Simulation summary

1. (101) surface of α-cristobalite SiO$_{2}$ with 4.9 Q³ silanols per nm², reaction Zn-O-H* + AlMe3 → Zn-O-AlMe2* + CH4 (next cycle's ligand exchange; following O-H* + ZnMe2 → O-ZnMe* + CH4 and then O-ZnMe* + H2O → O-Zn(OH)* + CH4; the grafted Zn is bonded to one O and one OH of the surface), 1.63 nm² cell: rev-vdW-DF2//r2SCAN+rVV10 (remark: not checked against measurements) ΔE$_{ads}$ of the pre-reaction complex (negative when bound) -1.65 eV, reaction energy after byproduct desorption, relative to the separated reactants -2.01 eV, relative energy of the adsorbed product state before desorption (separated reactants = 0) -1.90 eV